DFT results

Within DFT (r2SCAN), a Ta$_{5}$As$_{4}$(110) slab (I4/m) is found to have a molecular H$_{2}$ adsorption energy (DFT, r2SCAN) of -0.33 eV.
a ZnZr$_{3}$N(130) slab (Cmcm) was studied in DFT (r2SCAN), where its molecular H$_{2}$ adsorption energy (DFT, r2SCAN) equals -0.33 eV.
Within DFT (r2SCAN), a Sc$_{4}$AsS$_{2}$(130) slab (Cmcm) is found to have a molecular H$_{2}$ adsorption energy (DFT, r2SCAN) of -0.29 eV.
Within DFT (r2SCAN), a Ti$_{4}$N$_{5}$(001) slab (I4/m) is found to have a molecular H$_{2}$ adsorption energy (DFT, r2SCAN) of -0.09 eV.
a B1 ZrN(100) slab was studied in DFT (r2SCAN), where its molecular H$_{2}$ adsorption energy (DFT, r2SCAN) equals -0.14 eV.
Within DFT (r2SCAN), a V$_{2}$CaO$_{6}$(20$\bar{1}$) slab (C2/m) is found to have a molecular H$_{2}$ adsorption energy (DFT, r2SCAN) of -0.12 eV.
Within DFT (r2SCAN), the (131) surface of Ni5O6 (C2/m) is found to have a molecular H$_{2}$ adsorption energy (DFT, r2SCAN) of -0.19 eV.
Within DFT (r2SCAN), the (103) surface of Pd2CuH2 (I4/mmm) is found to have a molecular H$_{2}$ adsorption energy (DFT, r2SCAN) of -0.32 eV.
a pyrochlore ruthenate Ru$_{2}$Eu$_{2}$O$_{7}$(111) slab was studied in DFT (r2SCAN), where its molecular H$_{2}$ adsorption energy (DFT, r2SCAN) equals -0.45 eV.
Within DFT (r2SCAN), a ZrS$_{2}$(100) slab (Fd$\bar{3}$m) is found to have a molecular H$_{2}$ adsorption energy (DFT, r2SCAN) of -0.18 eV.
a stannite-type SnMgCu$_{2}$S$_{4}$(102) slab was studied in DFT (r2SCAN), where its molecular H$_{2}$ adsorption energy (DFT, r2SCAN) equals -0.14 eV.
The (101) surface of Pu2Al3Si4 (Cmce) was studied in DFT (r2SCAN), where its molecular H$_{2}$ adsorption energy (DFT, r2SCAN) equals -0.15 eV.
Within DFT (r2SCAN), a VGdO$_{4}$(100) slab (I4$_{1}$/amd) is found to have a molecular H$_{2}$ adsorption energy (DFT, r2SCAN) of -0.14 eV.
Within DFT (r2SCAN), the (010) surface of ErCoGe2 (Cmcm) is found to have a molecular H$_{2}$ adsorption energy (DFT, r2SCAN) of -0.16 eV.
Within DFT (r2SCAN), a Pb$_{5}$O$_{8}$S(011) slab (P2$_{1}$/c) is found to have a molecular H$_{2}$ adsorption energy (DFT, r2SCAN) of -0.06 eV.
The (121) surface of YMn2B6 (Immm) was studied in DFT (r2SCAN), where its molecular H$_{2}$ adsorption energy (DFT, r2SCAN) equals -0.17 eV.
Within DFT (r2SCAN), a double perovskite NbScBa$_{2}$O$_{6}$(100) slab is found to have a molecular H$_{2}$ adsorption energy (DFT, r2SCAN) of -0.13 eV.
The (010) surface of Cu2HgGeSeS3 (Cm) was studied in DFT (r2SCAN), where its molecular H$_{2}$ adsorption energy (DFT, r2SCAN) equals -0.06 eV.
a Sn$_{3}$Mn$_{5}$(0001) slab (P6$_{3}$/mcm) was studied in DFT (r2SCAN), where its molecular H$_{2}$ adsorption energy (DFT, r2SCAN) equals -0.09 eV.
an ordered Zr$_{0.2}$Ti$_{0.8}$C(001) slab (I4/m) was studied in DFT (r2SCAN), where its molecular H$_{2}$ adsorption energy (DFT, r2SCAN) equals -0.14 eV.
a ZrY$_{4}$N$_{5}$(001) slab (I4/m) was studied in DFT (r2SCAN), where its molecular H$_{2}$ adsorption energy (DFT, r2SCAN) equals -0.11 eV.
Within DFT (r2SCAN), a ZnCu$_{2}$GeTe$_{3}$S(010) slab (Cm) is found to have a molecular H$_{2}$ adsorption energy (DFT, r2SCAN) of -0.07 eV.
The (001) surface of ScMgGa2 (Amm2) was studied in DFT (r2SCAN), where its molecular H$_{2}$ adsorption energy (DFT, r2SCAN) equals -0.19 eV.
Within DFT (r2SCAN), an In$_{2}$CdGd(110) slab (Cmcm) is found to have a molecular H$_{2}$ adsorption energy (DFT, r2SCAN) of -0.05 eV.
an IrScGe(101) slab (Pnma) was studied in DFT (r2SCAN), where its molecular H$_{2}$ adsorption energy (DFT, r2SCAN) equals -0.23 eV.
an Y$_{2}$Cs$_{2}$Sb$_{2}$Se$_{9}$(10$\bar{1}$) slab (C2/m) was studied in DFT (r2SCAN), where its molecular H$_{2}$ adsorption energy (DFT, r2SCAN) equals -0.07 eV.
Within DFT (r2SCAN), a Sc$_{5}$S$_{2}$(100) slab (C2/c) is found to have a molecular H$_{2}$ adsorption energy (DFT, r2SCAN) of -0.14 eV.
a Zr$_{4}$N(010) slab (Cmce) was studied in DFT (r2SCAN), where its molecular H$_{2}$ adsorption energy (DFT, r2SCAN) equals -0.29 eV.
an orthorhombic CaGeO$_{3}$ perovskite(120) slab was studied in DFT (r2SCAN), where its molecular H$_{2}$ adsorption energy (DFT, r2SCAN) equals -0.13 eV.
The (101) surface of Ba2MgGe2O7 (P-421m) was studied in DFT (r2SCAN), where its molecular H$_{2}$ adsorption energy (DFT, r2SCAN) equals -0.17 eV.
The (101) surface of ScMoGe (Pnma) was studied in DFT (r2SCAN), where its molecular H$_{2}$ adsorption energy (DFT, r2SCAN) equals -0.21 eV.
a WInO$_{4}$(0001) slab (P$\bar{3}$m1) was studied in DFT (r2SCAN), where its molecular H$_{2}$ adsorption energy (DFT, r2SCAN) equals -0.06 eV.